Simulation summary

reduced-density amorphous InGaZnO₄ (ρ = 4.75 g cm⁻³), O atom (neighbours Ga at 1.91 Å (which has 4 O), In at 2.14 Å (5 O), Zn at 2.20 Å (3 O), In at 2.21 Å (4 O); 2.54 Å from the defect) at an O vacancy holding one H (charge +1; as H on metal; the missing O was bonded to 1 In, 1 Ga and 2 Zn; nearest metals Zn at 1.7 Å, Zn at 1.9 Å, Ga at 2.2 Å, In at 2.5 Å and Zn at 3.1 Å); r2SCAN ΔSCF (remark: not checked against measurements; a learned potential made the glass; without the cell's charged background, about 0.2 eV higher per unit of positive charge); core-level O 1s binding-energy shift (relative to its element's mean in the defect-free film): 0.80 eV
alpha-quartz silica (space group #154), O-site N, charge -1, atom: O with 2 Si at 1.59 to 1.66 Å, 2.8 Å from the defect; r2SCAN ΔSCF (remark: such values missed their lab check); core-level O 1s binding-energy shift (relative to the perfect crystal): -1.51 eV; initial-state part of the O 1s shift (relative to the perfect crystal): -1.40 eV; final-state (screening) part of the O 1s shift (relative to the perfect crystal): -0.11 eV
adsorbate-free Si(100) with buckled Si-Si dimers in a p(2×2) arrangement, O atom (bonded to C and Si, and to Si of the surface) of intact adsorbed SiMe3(OMe), θ = 0.85 nm⁻²; HSE06 ΔSCF on r2SCAN+rVV10 geometries (remark: not checked against measurements; at best metastable, as a reacted form is lower); core-level O 1s binding-energy shift (relative to O bonded to C and Si in gaseous SiMe3(OMe)): 1.33 eV